DFT results

rhombohedral SrPt2Si (R-3m, No. 166); linear response in r2SCAN; electron-phonon coupling constant λ: 0.56
trigonal HfTi2TaN4 (P-3m1, No. 164); linear response in r2SCAN; electron-phonon coupling constant λ: 0.56
tetragonal Zr2Nb4In (I4/mmm, No. 139); linear response in r2SCAN; electron-phonon coupling constant λ: 1.24
rhombohedral Ba4O3 (R-3m, No. 166); linear response in r2SCAN; electron-phonon coupling constant λ: 0.37
tetragonal VMo7 (P4/mmm, No. 123); linear response in r2SCAN; electron-phonon coupling constant λ: 0.33
monoclinic Ti5NbC6 (C2/m, No. 12); linear response in r2SCAN; electron-phonon coupling constant λ: 0.33
hexagonal Ti3Ru3AsP2 (P-6, No. 174); linear response in r2SCAN; electron-phonon coupling constant λ: 1.27
orthorhombic ScCoB4 (Pbam, No. 55); linear response in PBEsol; electron-phonon coupling constant λ: 0.35
monoclinic Mo3C2 (C2/m, No. 12); linear response in r2SCAN; electron-phonon coupling constant λ: 1.35
B2 PdBe (Pm-3m, No. 221), spin-orbit: if heavy; linear response in r2SCAN; electron-phonon coupling constant λ: 0.46
rhombohedral Co3NiSi4 (R3, No. 146); linear response in r2SCAN; electron-phonon coupling constant λ: 0.28
monoclinic Sc6AsSe5 (C2/m, No. 12); linear response in r2SCAN; electron-phonon coupling constant λ: 0.41
hexagonal Zr7TaN8 (P-6m2, No. 187); linear response in r2SCAN; electron-phonon coupling constant λ: 0.54
hexagonal Au2In3 (P63/mmc, No. 194); linear response in r2SCAN; electron-phonon coupling constant λ: 0.49
LiAuGe (P63/mmc); linear response in PBEsol; electron-phonon coupling constant λ: 0.76
NiAlSi (F-43m); linear response in PBEsol; electron-phonon coupling constant λ: 0.35
tetragonal LiCdIn2 (P4/mmm, No. 123), spin-orbit: if heavy; linear response in r2SCAN; electron-phonon coupling constant λ: 0.57
hexagonal InTi3N2 (P63/mmc, No. 194); linear response in r2SCAN; electron-phonon coupling constant λ: 0.66
trigonal Zr8N9 (P-31m, No. 162), spin-orbit: if heavy; linear response in r2SCAN; electron-phonon coupling constant λ: 0.62
tetragonal Nb2MoSe (P4/nmm, No. 129); linear response in PBEsol; electron-phonon coupling constant λ: 0.81
tetragonal Ti5C4O (I4/m, No. 87), spin-orbit: if heavy; linear response in r2SCAN; electron-phonon coupling constant λ: 0.34
tetragonal Pd4Cu3H3 (I4mm, No. 107), spin-orbit: if heavy; linear response in r2SCAN; electron-phonon coupling constant λ: 0.39
cubic Sc3ZrC3O (Pm-3m, No. 221), spin-orbit: if heavy; linear response in r2SCAN; electron-phonon coupling constant λ: 0.46
tetragonal ZrNbCu (P4/nmm, No. 129), spin-orbit: if heavy; linear response in r2SCAN; electron-phonon coupling constant λ: 0.70